Computed values

ScY2N3 [P-3m1], V_Y center, in the growth that favours it most by r2SCAN with HSE06 band edges => energy of formation for net charge +3 with the electron chemical potential at the VBM 5.07 eV, energy of formation for net charge +2 with the electron chemical potential at the VBM 5.64 eV, energy of formation for net charge +1 with the electron chemical potential at the VBM 6.41 eV, energy of formation for net charge -3 with the electron chemical potential at the VBM 7.32 eV
PbAgPr [P63mc], (0001) facet, terminated by Ag over Pb by r2SCAN => work function φ 4.73 eV
barium hexathiohypodiphosphate (Ba2P2S6) [P21/c], Se_S center, site 4e at 0.31 0.53 0.25, in the growth that favours it most by r2SCAN+rVV10 with HSE06 band edges (remark: further charges may be stable) => energy of formation for net charge 0 with the electron chemical potential at the VBM 0.05 eV
Fe5Si [P-3m1], (10-10) surface, ending in 2 Fe over FeSi by r2SCAN => work function φ 4.11 eV
AuPd2Ca5 [I4/mcm], (101) facet, terminated by Ca over Pd by r2SCAN => work function φ 2.76 eV
ScVO8Se2 [P21/c], Mg_Sc center, in the growth that favours it most by r2SCAN with HSE06 band edges (remark: further charges may be stable) => energy of formation for net charge 0 with the electron chemical potential at the VBM 1.72 eV, energy of formation for net charge -1 with the electron chemical potential at the VBM 2.76 eV
lanthanum fluoride selenide (LaSeF) [P63/mmc], (10-11) facet, terminated by half a layer of Se over F by r2SCAN => outward relaxation of surface Se atoms relative to the slab center -0.19 angstrom
3R-molybdenum diselenide, Mo_Se center, site 3a at 0 0 0.42 by r2SCAN+rVV10 with HSE06 band edges => emission FWHM at 300 K for electron capture in charge state 0 0.18 eV